Simulation summary

Calculations on an extra Sc atom in amorphous SiO2 (charge +1, mean over cells' lowest sites) with r2SCAN meta-GGA (remark: a learned potential made the glass) yield a Bader charge on the Sc atom of 2.06 e and a M_tot of 0 μ_B. With r2SCAN meta-GGA, we obtain for Sc on Ga's site at the coherent twin boundary on (111) in GaSb (F-43m) (a rotation twin, charge 0) a net atomic charge of Sc from Bader analysis, site nearest the fault plane of 1.58 e, a nearest-neighbor distance of Sc on the site nearest the fault plane of 2.806 Å, a Bader charge on Sc in the bulk-like region far from the fault of 1.58 e, a d_NN(Sc) far from the fault of 2.805 Å and a defect relaxation volume away from the fault, in the bulk-like region of 15.4 Å^3. With rev-vdW-DF2, we obtain for Sc (single atom) / free-standing pristine 1L 1H-TaS2 (where it lands) a Bader charge on the Sc atom of 1.58 e, a Sc magnetic moment (Hirshfeld) of 0.00 μ_B, a M_tot of 0 μ_B, a shortest Sc-S distance of 2.33 Å and a shortest Sc-Ta distance of 3.27 Å. With r2SCAN meta-GGA, we obtain for Sc on Cu's site at the intrinsic stacking fault on (111) in Cu (Fm-3m) a net atomic charge of Sc from Bader analysis, site nearest the fault plane of 1.52 e, a nearest-neighbor distance of Sc on the site nearest the fault plane of 2.604 Å, a Bader charge on Sc in the bulk-like region far from the fault of 1.51 e, a d_NN(Sc) far from the fault of 2.602 Å and a defect relaxation volume away from the fault, in the bulk-like region of 9.4 Å^3. With r2SCAN+rVV10, we obtain for one Sc atom on free-standing graphene with a single C vacancy (where it lands) a Bader charge on the Sc atom of 1.55 e and a shortest Sc-C distance of 2.06 Å. With r2SCAN meta-GGA, we obtain for H_i in cubic scandium sesquioxide (charge -1) an average Bader charge of 3 Sc atoms 2.1 Å from the defect center of 2.06 e, a Bader charge of one Sc atom 2.3 Å from the defect center of 2.07 e, an average Bader charge of 3 O atoms 2.3 Å from the defect center of -1.36 e, an average Bader charge of 3 O atoms 2.4 Å from the defect center of -1.37 e, an average Bader charge of 3 O atoms 3.4 Å from the defect center of -1.39 e and an average Bader charge of 2 Sc atoms 3.7 Å from the defect center of 2.07 e. Calculations on Sc_W at the unstable stacking fault along the 1/2[11-1] slip path on (112) in cubic wolfram (Im-3m) with r2SCAN meta-GGA yield a net atomic charge of Sc from Bader analysis, site nearest the fault plane of 1.40 e, a nearest-neighbor distance of Sc on the site nearest the fault plane of 2.766 Å, a Bader charge on Sc in the bulk-like region far from the fault of 1.40 e, a d_NN(Sc) far from the fault of 2.787 Å and a defect relaxation volume away from the fault, in the bulk-like region of 2.4 Å^3. Calculations on cleavage along a (0001) plane doped with Sc at Ru sites in hexagonal elemental ruthenium (P63/mmc) (3.95 Sc per nm² or 1 per 4 primitive cells of the plane, neutral cell, cut between atomic planes 2.13 Å apart, with Sc in the crystal before cleaving) with r2SCAN meta-GGA yield a Bader charge on Sc of 1.48 e, a minimum Sc-Ru distance of 2.704 Å and a dilation normal to the plane of the sheet of 0.10 Å. Calculations on scandium replacing zinc at the intrinsic stacking fault on the (111) plane in cubic zinc telluride (F-43m) (charge +1) with r2SCAN meta-GGA yield a net atomic charge of Sc from Bader analysis, site nearest the fault plane of 1.68 e, a nearest-neighbor distance of Sc on the site nearest the fault plane of 2.786 Å, a Bader charge on Sc in the bulk-like region far from the fault of 1.68 e and a d_NN(Sc) far from the fault of 2.783 Å. With r2SCAN (VASP), we obtain for Sc substituting for Al at the (111) coherent twin boundary in cubic scandium trialuminide (Pm-3m) (a mirror twin) a net atomic charge of Sc from Bader analysis, site nearest the fault plane of 1.2 e, a minimum Sc–Al separation for the site nearest the fault plane of 2.873 Å, a distance of the Sc atom from its nominal position when occupying the site nearest the fault plane of 0.21 Å, a Bader charge on Sc in the bulk-like region far from the fault of 1.2 e, a minimum Sc–Al distance far from the fault plane of 2.906 Å and an off-site shift Δr(Sc) at a site remote from the fault of 0.01 Å. With r2SCAN meta-GGA, we obtain for substitutional Sc on the Ru site at the [001](110) unstable stacking fault in cubic ruthenium monoaluminide (Pm-3m) (remark: this method probably overstates the magnetism) a net atomic charge of Sc from Bader analysis, site nearest the fault plane of 1.46 e, a nearest-neighbor distance of Sc on the site nearest the fault plane of 2.592 Å, a Bader charge on Sc in the bulk-like region far from the fault of 1.42 e and a d_NN(Sc) far from the fault of 2.763 Å.